{"compound": "fluorite-type Al2Cu", "method": "r2SCAN", "unit-cell parameter a [Å]": 5.732}
{"compound": "trigonal MoSi3C4", "space_group": "P3m1, #156", "system": "Sb at the Si position (Sb_Si) (site 3 of 3), 1 in every 12 substituted", "method": "r2SCAN", "unit-cell parameter a [Å]": 3.116, "cell length c [Å]": 10.74, "average distance from the impurity site to the 4 nearest atoms [Å]": 2.065, "ΔV/V (per-atom volumes) [%]": 2.611}
{"compound": "monoclinic lithium zinc silicide Li2ZnSi3", "space_group": "Cm, #8", "system": "As at the Si position (As_Si) (next to 6 Li, 1 Si and 3 Zn), 1 in every 12 substituted", "method": "PBE", "unit-cell parameter a [Å]": 7.095, "b-axis lattice constant [Å]": 4.096, "cell length c [Å]": 6.538, "average distance from the impurity site to the 10 nearest atoms [Å]": 2.698, "ΔV/V (per-atom volumes) [%]": 1.114}
{"compound": "monoclinic hafnium titanate", "space_group": "Cm, #8", "system": "N at the O position (N_O) (next to 1 Hf and 2 Ti), 12.5% N doping", "method": "PBE", "unit-cell parameter a [Å]": 13.04, "b-axis lattice constant [Å]": 3.891, "cell length c [Å]": 6.877, "average distance from the impurity site to the 3 nearest atoms [Å]": 2.122, "ΔV/V (per-atom volumes) [%]": 1.903}
{"compound": "BiCuSeO", "space_group": "P4/nmm", "system": "H substituting for O, 1 in 8", "method": "LDA", "unit-cell parameter a [Å]": 3.873, "cell length c [Å]": 8.811, "average distance from the impurity site to the 4 nearest atoms [Å]": 2.365, "ΔV/V (per-atom volumes) [%]": 0.337}
{"compound": "cubic manganese nickel aluminum silicide MnNiAlSi", "space_group": "F-43m, #216", "method": "PBE", "unit-cell parameter a [Å]": 5.679, "density [g/cm³]": 6.119, "⟨dNN⟩ [Å]": 2.459, "average distance d_avg from Ni to the 8 nearest atoms [Å]": 2.459}
{"compound": "trigonal SeS3", "space_group": "P3121, #152", "method": "PBE+D3(BJ)", "remark": "doubtful", "unit-cell parameter a [Å]": 8.430}
{"compound": "trigonal Cd2SSe", "space_group": "P3m1, #156", "method": "PBE", "unit-cell parameter a [Å]": 4.291, "cell length c [Å]": 7.005}